Calculated properties

Task: estimate the r²SCAN result for CaCu4Ga8 in I4/mmm.
Answer: unscreened Drude plasma energy 5.52 eV, smallest principal Drude plasma energy ħω_p 5.45 eV, lowest-energy plasmon 14.44 eV, Q_LSP (−ε′/ε″) at 633 nm 0.70, solar absorptance αs (opaque) 26 % and VLT (10 nm film) 12 %

Task: estimate the r2SCAN+U result for InPuO4(OH)2 in P-1.
Answer: shortest O–H bond length 0.97 Å, shortest Pu–O bond length 1.88 Å and shortest In–O bond length 2.08 Å

Task: estimate the r²SCAN result for YSc5Al3 in P63/mcm.
Answer: saturation magnetization 0.12 T and spin polarisation at the Fermi level 44 %

Q: What does r²SCAN give for Ag2PbO2 in C2/c?
A: The 11 component of the elastic stiffness tensor in Voigt notation is 89.9 GPa, the 12 component of the elastic stiffness tensor in Voigt notation is 40.3 GPa, the 13 component of the elastic stiffness tensor in Voigt notation is 61.0 GPa, the 22 component of the elastic stiffness tensor in Voigt notation is 51.4 GPa, the 23 component of the elastic stiffness tensor in Voigt notation is 36.4 GPa and the 33 component of the elastic stiffness tensor in Voigt notation is 83.9 GPa.

Task: estimate the r²SCAN result for CoNiZnAl in F-43m.
Answer: calculated energy gap 0.00 eV

Q: What does r²SCAN give for ScFeGa2 in Cmcm?
A: The saturation magnetization is 0.40 T and the spin polarisation at the Fermi level is -13 %.

Q: What does r²SCAN give for Sc3RhPdPtGa3 in P-6?
A: The density of states at the Fermi level with spin-orbit coupling is 0.65 per eV per atom.

Task: estimate the r2SCAN+rVV10 result for Ba2NiP2 in C2/m.
Answer: imaginary part of the interband dielectric function at 0.5 eV 19, imaginary part of the interband dielectric function at 0.75 eV 11, imaginary part of the interband dielectric function at 1 eV 7.3, imaginary part of the interband dielectric function at 1.25 eV 12, imaginary part of the interband dielectric function at 1.5 eV 13 and imaginary part of the interband dielectric function at 2 eV 8.3

Q: What does r²SCAN give for Ni2InSn2 in Pmmn?
A: The imaginary part of the interband dielectric function at 0.5 eV is 47, the imaginary part of the interband dielectric function at 0.75 eV is 47, the imaginary part of the interband dielectric function at 1 eV is 42, the imaginary part of the interband dielectric function at 1.25 eV is 37, the imaginary part of the interband dielectric function at 1.5 eV is 31 and the imaginary part of the interband dielectric function at 2 eV is 23.

Task: estimate the r²SCAN result for Y2ScZn2 in P4/mbm.
Answer: atomic volume 23.8 Å^3/atom

Q: What does r2SCAN + spin-orbit coupling give for Cs2Be3S4 in Ibam?
A: The hole-band spin splitting is 0.00 meV, the k-linear spin-splitting coefficient of the valence band is 0.00 eV Å, the energy separation of the spin-split conduction bands is 0.00 meV and the CB spin-splitting coefficient α is 0.00 eV Å.

Q: What does r²SCAN give for Y4RhZn3 in P4/mmm?
A: The shortest Y–Rh bond length is 2.99 Å and the shortest Y–Zn bond length is 3.06 Å.

Task: estimate the r²SCAN result for ZnIrTaO6 in P42nm.
Answer: E(VB) − E(VB−1) in the spin channel of the valence-band maximum 0.15 eV

Q: What does r²SCAN give for Tb2CoGa8 in P4/mmm?
A: The shear modulus G is 55.7 GPa, the E is 138 GPa, the Poisson's ratio is 0.24, the density ρ is 7.96 g/cm³, the bulk modulus −V(∂P/∂V) is 86.8 GPa and the elastic anisotropy (universal index) is 0.05.

Q: What does r²SCAN give for HfTa2Mo3 in P4/mmm?
A: The atomic volume is 17.1 Å^3/atom.

Q: What does r2SCAN+U give for CeCoPa2O8 in P2/m?
A: The electron effective mass along the b axis is 4.0 mₑ and the a-axis electron effective mass is 38 mₑ.